When a defect pair of substitutional Zr on the Sc site and substitutional Zr on the Sc site in cubic Sc2O3 (Ia-3, cubic) (charge 0, on the Sc site with 6 O at 2.08 to 2.16 Å, atom: Zr with 6 O at 2.07 to 2.31 Å, part of the defect) is calculated with HSE06 ΔSCF on r2SCAN geometries (remark: such values missed their lab check, which had only other elements), the Zr 3d XPS chemical shift vs. Zr on the Sc site (q = +1) is -1.78 eV.

When a short-circuited Pd(111)/ZrO2(001)/Pd(111) capacitor with a polar Pca2_1 film (8-cation-layer monodomain film, abrupt interfaces, face-centered cubic palladium strained to match, cubic fluorite as the polarization reference) is calculated with r2SCAN+rVV10 (remark: the same calculation in HSE06 missed its lab check; the electrode is strained by up to 5.9%), the conduction-band offset from the electrode Fermi level (P away from the interface) is 2.15 eV, the n-type Schottky barrier with polarisation pointing towards the interface is 2.83 eV, the Schottky barrier for holes Φ_Bp (P away from the contact) is 2.25 eV and the Φ_p (P pointing toward the interface) is 1.57 eV.

When a Ga atom (neighbours O at 1.89, 1.93, 2.02 and 2.05 Å; H at 1.56 Å; nearest metal Ga at 3.01 Å; 1.56 Å from the defect) at interstitial H (charge -1; as H on metal; nearest metals Ga at 1.6 Å, Zn at 2.7 Å, Ga at 3.1 Å, Ga at 3.2 Å and Zn at 3.3 Å) in amorphous oxide with a metal composition of In:Ga:Zn = 1:4:1 is calculated with DFT (r2SCAN) (remark: not checked against measurements; a learned potential made the glass; usually not the lowest form at this charge; without the cell's charged background, about 0.2 eV higher per unit of positive charge; with the core hole its sign may differ), the initial-state ΔBE(Ga 1s) vs. the Ga mean in the defect-free film is -0.63 eV and the defect-induced initial-state shift in the Ga 1s binding energy of the same atom is -0.78 eV.

We ran DFT (r2SCAN) on an O atom (bonded to 1 In and 3 Zn; 3.86 Å from the defect) at an O vacancy holding two H (charge +2; as one H on metal and a hydroxyl; the missing O was bonded to 2 In and 2 Zn; nearest metals Zn at 1.9 Å, Zn at 1.9 Å, In at 2.6 Å, In at 2.9 Å and Zn at 3.3 Å) in indium zinc oxide (amorphous, 1 In per 5 Zn) (remark: such values missed their lab check; a learned potential made the glass) and found that its ¹⁷O C_Q is 1.72 MHz and its quadrupole asymmetry parameter η is 0.07.

When an In atom (neighbours O at 2.08, 2.09, 2.17, 2.26, 2.28 and 2.28 Å; nearest metal Zn at 3.01 Å; 2.67 Å from the defect) at interstitial H (charge +1; as a hydroxyl; nearest metals Zn at 2.4 Å, Zn at 2.5 Å, In at 2.6 Å, In at 2.7 Å and In at 2.7 Å) in indium zinc oxide (amorphous, 1 In per 3 Zn) is calculated with HSE06 on r2SCAN geometries (remark: such values missed their lab check, which had only other elements; a learned potential made the glass), the ¹¹⁵In quadrupolar coupling constant C_Q is -239 MHz and the quadrupole asymmetry parameter η is 0.29.

We ran r2SCAN+rVV10 on the etch step *NiCl + *Cl → NiCl2(g) (the Ni is an adatom, and takes Cl from the terrace) on (111) surface of nickel carrying 4.8 Cl per nm² on the terrace (A = 0.83 nm² per surface cell) (remark: the saddle may be that of another motion) and found that its Bader atomic charge of the reacting chlorine atom in the transition-state structure is -0.52 e.

We ran DFT (r2SCAN) on heavily carbon-doped GaP (F-43m, 1.5×10²¹ dopant atoms/cm³ on 6.25% of the phosphorus sites) (periodically repeated neutral dopants, lattice constants fixed at the undoped r2SCAN values) (remark: not checked against measurements) and found that its direction-averaged linear strain of the lattice at zero stress is -0.984 %, its doping-induced linear strain coefficient β (ε = βN) is -6.38 Å3 and its theoretical band gap change due to dopant-induced lattice strain alone is -0.050 eV.

When the reactant complex of the gas-phase protolysis Rh(EtCp)(CO)2 + HCOOH → Rh(HCOO)(CO)2 + EtCpH (singlet; EtCpH: 1-ethylcyclopentadiene) is calculated with ωB97X-D3(BJ), the scissile Rh–C bond distance is 2.23 angstrom, the Mayer bond index of the Rh-C bond that the reaction cleaves is 1.78, the scissile H–O bond distance is 0.99 angstrom, the Mayer bond index of the H-O bond that the reaction cleaves is 0.90, the d(Rh–O) for the bond formed by the reaction is 3.40 angstrom and the Rh-O MBO (bond formed on reaction) is 0.00.

When C-substituted o-Hf0.5Zr0.5O2 (Pca2₁, polar) with C on 1.56% of anion sites and compensating vacancies on 1.56% of O sites (zero stress, single Hf16Zr16CO62 SQS, lowest-energy unconstrained switching path found, 32 f.u. reversed) is calculated with r2SCAN+rVV10, the volume per cation at the transition state is 33.62 Å3 and the theoretical band gap (at the transition state) is 3.23 eV.

We ran harmonic transition-state theory on rev-vdW-DF2 on the reaction Al(N(CH3)2)2(dmap)* → Al(N(CH3)2)(dmap)* + N(CH3)2* on Al/Cu-terminated η2-CuAl(001) (axes b < c < a) (dmap: 1-dimethylamino-2-propoxide) (remark: this method missed its lab check on barriers) and found that its log₁₀ of the forward rate constant k_f (s⁻¹) at 200 °C is 1.0, its log₁₀ of the forward rate constant k_f (s⁻¹) at 300 °C is 3.4, its log₁₀ of the forward rate constant k_f (s⁻¹) at 400 °C is 5.0, its log₁₀(k_−1/s⁻¹), reverse step, per site with θ = 1 for each reacting adsorbate, T = 300 °C is 3.1 and its log10 of the fraction of gas-phase collisions with the surface that lead to reaction at 300 °C is 0.0.

We ran r2SCAN on r2SCAN+rVV10 geometries on intact adsorbed C2H2 on bare C54-phase TiSi2(001) (at a coverage of 0.64/nm²) (remark: the thin slab distorts; the surface is metastable, as it has a lower form) and found that its Φ (with adsorbate) is 3.76 eV.

We ran r2SCAN with a full core hole on an O atom (neighbours Zn at 1.98 Å (which has 4 O), In at 2.08 Å (5 O), In at 2.15 Å (6 O)) in indium zinc oxide (amorphous, 5 In per 1 Zn) (sample 3, generated by quenching, no defect introduced, smeared by 1 eV, energy axis anchored to the peak position measured for ZnO) (remark: such values missed their lab check; a learned potential made the glass) and found that its O K-edge XANES onset energy at σ = 0.25 Mb is 531.26 eV, its normalized first moment of the O K-edge XAS spectrum over 528–548 eV is 538.33 eV, its oxygen K-edge absorption peak energy (1st of 3 peaks) is 533.4 eV, its energy of the 2nd of 3 maxima in the oxygen K-edge X-ray absorption spectrum is 536.9 eV and its energy of the 3rd of 3 peaks in the O K-edge XAS spectrum is 545.6 eV.

We ran LAK on r2SCAN geometries on an O atom (bonded to 3 Ga; 2.73 Å from the defect) at an O vacancy with one H 2.1 Å away (charge -1; as H on metal; the missing O was bonded to 3 Ga; the metals nearest to the vacant site are Ga at 1.5 Å, Ga at 1.6 Å, Ga at 2.1 Å, Ga at 3.2 Å and Zn at 3.3 Å) in gallium zinc oxide (amorphous, 5 Ga per 1 Zn) (remark: such values missed their lab check; a learned potential made the glass; metals trap two of the electrons; the sign means little, as η is near 1) and found that its ¹⁷O C_Q is 5.08 MHz.

When an In atom (bonded to 5 O at 2.06 to 2.47 Å) in amorphous oxide with a metal composition of In:Ga:Zn = 4:1:1 (sample 5, generated by quenching, no defect introduced) is calculated with DFT (r2SCAN) (remark: such values missed their lab check, which had only other elements; a learned potential made the glass), the ¹¹⁵In quadrupolar coupling constant C_Q is 271 MHz and the quadrupole asymmetry parameter η is 0.27.

When an O atom (neighbours Ga at 1.84 Å (which has 4 O), In at 2.10 Å (5 O), In at 2.18 Å (6 O)) in amorphous In-Ga-Zn oxide (In:Ga:Zn = 2:3:1) (defect-free, quenched sample 8, 1 eV broadening, energy scale calibrated to ZnO's measured peak) is calculated with r2SCAN with half a core hole (remark: such values missed their lab check; a learned potential made the glass), the O K-edge XANES onset energy at σ = 0.25 Mb is 531.97 eV, the normalized first moment of the O K-edge XAS spectrum over 528–548 eV is 538.93 eV, the oxygen K-edge absorption peak energy (1st of 4 peaks) is 534.1 eV, the energy of the 2nd of 4 maxima in the oxygen K-edge X-ray absorption spectrum is 537.9 eV, the energy of the 3rd of 4 peaks in the O K-edge XAS spectrum is 540.2 eV and the O K-edge XAS peak position (4th of 4 peaks) is 545.2 eV.

We ran LAK on r2SCAN geometries on an In atom (bonded to 6 O; 3.91 Å from the defect) at an O vacancy (charge +2; the missing O was bonded to 2 In and 2 Zn; nearest metals In at 2.4 Å, In at 2.4 Å, Zn at 2.6 Å, Zn at 3.4 Å and Zn at 3.5 Å) in amorphous oxide with a metal composition of In:Ga:Zn = 2:1:3 (remark: such values missed their lab check, which had only other elements; a learned potential made the glass) and found that its ¹¹⁵In quadrupolar coupling constant C_Q is 163 MHz.

When a P-substituted Si dangling-bond site (two Si and one O back-bonds) near the HfSiO4/Si(001) interface (0.7 Å into the silicon from its upper (001) interface with HfSiO4 (interface 1)) is calculated with DFT (r2SCAN) (remark: one site in one model; one charge is only metastable; the same calculation in HSE06 missed its lab check), the E(0/-1) − E_V, with E_V of Si is 1.33 eV, the E(0/-2) − E_V, with E_V of Si is 1.12 eV and the E(-1/-2) − E_V, with E_V of Si is 0.91 eV.

We ran DFT (LDA) on a bilayer of α-In2Se3-type Ga2Te3 (fourfold side up) on α-In2Se3-type Ga2Te3 (fourfold side down) in AbBcA CaBbC stacking (stacking order: bottom → top, anions: uppercase) (remark: not checked against measurements; rough, as the gap is nearly or fully closed; a layer's own planes slip at some shifts, so it may keep its form only by symmetry; a negative gap means that bands overlap) and found that its theoretical band gap is -0.26 eV.

When Mo2C (Pbcn) (ζ-Fe2N-type structure, axes a < c < b, in shear on (010) along [001], other stresses relaxed) is calculated with DFT (r2SCAN) (remark: past the first instability in r2SCAN), the minimum optical phonon frequency at Γ (21% shear strain, imaginary shown as negative) is 2.54 THz.

When the elementary step CH3CH2OH* → CH3CHOH* + H* on Ir(111) precovered with 1.9 cyclopentadienyl groups per nm² (lateral cell area: 1.61 nm²) is calculated with r2SCAN+rVV10//rev-vdW-DF2 (remark: the same calculation in rev-vdW-DF2 missed its lab check on clean surfaces' barriers; the layer has a lower arrangement that the search missed; any barrier to entering the layer is left out), the transition-state level on the energy profile, with the gas-phase reactant as zero is -0.15 eV.

When Cu on Hf's site in HfSiO4 (I41/amd) (charge +1, spin 2, about C1 symmetry, nucleus: Hf with 8 O at 2.07 to 2.28 Å, 3.88 Å from the atom with the most spin) is calculated with PBEsol on HSE06 geometries (remark: a lower, rearranged state exists), the integrated spin magnetization in the atom's Voronoi volume is -0.007 electrons.

When W substituting for Al at the Σ11 (113)[1-10] symmetric tilt grain boundary in L12 Al3Sc (substituting for Al 2.6 Å from the boundary plane, one solute atom per 1.11 nm²) is calculated with DFT (r2SCAN) (remark: not checked against measurements), the E_seg relative to a substitutional site in bulk Al3Sc (negative if bound) is 0.12 eV.

We ran RPBE on rescaled r2SCAN geometries on a freestanding 1.94-nm-thick (001)-oriented thin film of Al3Zr (I4/mmm, tetragonal) (D0₂₃, 13 atomic layers, symmetric Al termination, cleaved 2.14 Å above the next Al–Zr plane) (remark: not checked against measurements) and found that its formation energy per atom relative to the bulk compound at 0 K (chemical potential of excess atoms taken from aluminum metal) is 0.137 eV atom⁻¹ and its excess energy per unit nominal surface area at 0 K with metallic aluminum as the reference for surplus atoms is 1.21 J/m^2.

We ran r2SCAN+rVV10 on a 6-atom Mg cluster on Ru(0001) covered by a full monolayer of H in fcc hollow sites (most stable flat-lying geometry) and found that its r_min(Mg-Mg) within the cluster is 2.97 angstrom, its d_min to surface H is 2.04 angstrom, its net atomic charge summed over the cluster, Bader method is 5.24 e, its Hirshfeld net spin population N↑ − N↓ of the cluster is 0.0 Bohr magnetons and its E_adh, frozen free-cluster reference (positive = bound) is 9.21 eV.

When vapor-phase SiF2 insertion into a bond of RhH(CO)4 producing Rh(SiHF2)(CO)4 is calculated with transition-state theory with Eckart tunneling on PBE0-D3(BJ)//ωB97X-D3(BJ) (remark: the same calculation in ωB97M-V missed its lab check on rates; may be far slower at low pressure), the log10 rate constant (cm3 molecule-1 s-1, 100 °C, high-P limit) is -23.9, the log10 rate constant (cm3 molecule-1 s-1, 200 °C, high-P limit) is -22.0, the log10 rate constant (cm3 molecule-1 s-1, 300 °C, high-P limit) is -20.7 and the log10 rate constant (cm3 molecule-1 s-1, 400 °C, high-P limit) is -19.7.

We ran ωB97M-V/SMD//B3LYP-D4 with no outer waters on aqueous [Co(CH2N5)2(OH)(H2O)]⁻ (tetrahedral, quartet, ligand bound by 2 ring N; ligand, in any protonation state: 5-aminotetrazolate) and found that its lowest Wiberg bond order from Co to the ligand's ring N is 0.27, its highest Wiberg bond order from Co to the ligand's ring N is 0.28, its Co-OH bond order (Wiberg) is 0.37 and its cobalt–water Wiberg bond order (WBO) is 0.17.

We ran HSE06 on r2SCAN geometries on a Zn atom (bonded to 4 O at 1.97 to 2.04 Å) in amorphous oxide with a metal composition of In:Ga:Zn = 3:2:1 (sample 8, generated by quenching, no defect introduced) (remark: such values missed their lab check; a learned potential made the glass) and found that its nuclear quadrupole coupling constant C_Q of ⁶⁷Zn is -20.1 MHz.

When Mo migration by the vacancy mechanism in Ni2Al3 (P-3m1) (on Ni's site, paired with a vacancy of Ni) is calculated with DFT (r2SCAN), the net Bader charge of the Mo atom in the transition state is -2.63 e, the Mo magnetic moment at the saddle point is 0 Bohr magnetons, the transition-state relaxation volume is 11.7 Å3, the closest Mo-Al contact in the saddle-point configuration is 2.50 angstrom and the closest Mo-Ni contact in the saddle-point configuration is 2.80 angstrom.

We ran optB88-vdW//rev-vdW-DF2 on an adlayer of atomic I on Al/Cu-terminated θ-CuAl2(101) (lateral cell area: 1.41 nm²) (remark: not checked against measurements) and found that its average formation energy per adsorbate at a coverage of 0.7 nm⁻², relative to gas-phase I2 is -1.76 eV, its average formation energy per adsorbate at a coverage of 2.1 nm⁻², relative to gas-phase I2 is -1.78 eV, its average formation energy per adsorbate at a coverage of 3.6 nm⁻², relative to gas-phase I2 is -1.77 eV, its average formation energy per adsorbate at a coverage of 4.3 nm⁻², relative to gas-phase I2 is -1.77 eV, its average formation energy per adsorbate at a coverage of 5.0 nm⁻², relative to gas-phase I2 is -1.68 eV and its average formation energy per adsorbate at a coverage of 6.4 nm⁻², relative to gas-phase I2 is -1.60 eV.

When the band of the bend of CH bonded to two C (the 9th highest in wavenumber of 9 such; one mode per cell) at the reacting site after the step O-H* + SiPh(OMe)3 → O-SiPh(OMe)2* + MeOH on hydroxylated α-Al2O3(0001) surface with 15.3 bridging OH groups per nm² (A_cell = 1.4 nm²) is calculated with rev-vdW-DF2 (remark: such values missed their lab check in r2SCAN+rVV10; the product may have lower forms), the vibrational frequency in the harmonic approximation is 692 cm⁻¹.

We ran HSE06 on r2SCAN geometries on an In atom (bonded to 5 O; to 6 O without the defect; 1.93 Å from the defect) at an O vacancy with one H 2.6 Å away (charge -1; as H on metal; the missing O was bonded to 2 In and 1 Ga; the metals nearest to the vacant site are Ga at 1.6 Å, In at 1.9 Å, In at 2.0 Å, Ga at 3.6 Å and In at 3.7 Å) in indium gallium oxide (amorphous, 1 In per 1 Ga) (remark: such values missed their lab check, which had only other elements; a learned potential made the glass; metals trap two of the electrons, and in HSE06 such forms are almost never as stable as charge +1) and found that its ¹¹⁵In quadrupolar coupling constant C_Q is -117 MHz.

When a B interstitial defect in orthorhombic SrBi2Ta2O9 (Cmc2_1, orthorhombic) is calculated with DFT (r2SCAN), the nearest-neighbour B–O distance, charge state +3 is 1.35 angstrom and the nearest-neighbour B–O distance, charge state +1 is 1.46 angstrom.